DFT results

YbPt2B [P6_222, No. 180], Vac_{Yb} (q = 0) center, 36 atoms/cell; r²SCAN+SOC (remark: doubtful: the average over energy may be far from the value at the Fermi level itself, and can even change the other way); mean density of states in a window of roughly ±0.4 eV centred on E_F: 2.536 states/eV per atom
tantalum disulfide [R-3m, No. 166], O_{S} center, dopant: O, 5.56%; TM (remark: doubtful: a reported test of magnetic order or of stability may not show what is said of it); mean density of states in a window of roughly ±0.4 eV centred on E_F: 0.372 states/eV per atom
Ti3MoGe8 [Pm]; GGA-PBEsol; mean density of states in a window of roughly ±0.4 eV centred on E_F: 0.497 states/eV per atom; formation energy referenced to the Pnma phases of TiGe2 and MoGe2: 62.68 meV per atom
CsCl-type ruthenium aluminide, Ti_{Ru} center, on 1 of 16 sublattice sites; BEEF-vdW; mean density of states in a window of roughly ±0.4 eV centred on E_F: 0.664 states/eV per atom
Hf3Nb4C2N5 [P1, No. 1]; r²SCAN; mean density of states in a window of roughly ±0.4 eV centred on E_F: 0.327 states/eV per atom
HfTaTeSSe2 [C2/m, No. 12]; DFT-LDA; mean density of states in a window of roughly ±0.4 eV centred on E_F: 0.417 states/eV per atom
ZrIrSn [Pnma, No. 62]; MS-PBEl; mean density of states in a window of roughly ±0.4 eV centred on E_F: 0.491 states/eV per atom
La2PdAgGe2 [P-6m2], Au substituting for Ag, 11.1% Au; HSE; mean density of states in a window of roughly ±0.4 eV centred on E_F: 0.490 states/eV per atom
Ca2Pt4AgGa3 [P-4m2, No. 115]; HSE; mean density of states in a window of roughly ±0.4 eV centred on E_F: 0.305 states/eV per atom
Mg2Hf2Ti [I4/mmm, No. 139]; r²SCAN; mean density of states in a window of roughly ±0.4 eV centred on E_F: 0.715 states/eV per atom
Te [Pm-3m], I substituting for Te, 1 in 64; GGA-PBEsol; mean density of states in a window of roughly ±0.4 eV centred on E_F: 0.577 states/eV per atom
full-Heusler FeCo2Ge, Cd_{Ge} center, on 1 of 8 sublattice sites; r²SCAN; mean density of states in a window of roughly ±0.4 eV centred on E_F: 0.213 states/eV per atom; spin polarization P close to the Fermi level: 50.56 %; M_tot per cell: 46 Bohr magnetons; largest atomic spin magnetic moment: 3.112 Bohr magnetons
A15 trichromium silicide, Ag_{Si} center, on 1 of 8 sublattice sites; HSE; mean density of states in a window of roughly ±0.4 eV centred on E_F: 0.484 states/eV per atom
Fe3Ni [R-3m, No. 166], Vac_{Ni} (q = 0) center, 32 atoms/cell; r²SCAN; mean density of states in a window of roughly ±0.4 eV centred on E_F: 0.618 states/eV per atom; spin polarization P close to the Fermi level: -57.50 %; M_tot per cell: 71.8 Bohr magnetons; largest atomic spin magnetic moment: 2.905 Bohr magnetons
W3Mo2Ge2Si8 [C2/m, No. 12], Zn_{Ge} center, on 1 of 6 sublattice sites; GGA-PBEsol; mean density of states in a window of roughly ±0.4 eV centred on E_F: 0.216 states/eV per atom
In2SnGeTe4 [P2/m]; DFT-LDA; mean density of states in a window of roughly ±0.4 eV centred on E_F: 0.395 states/eV per atom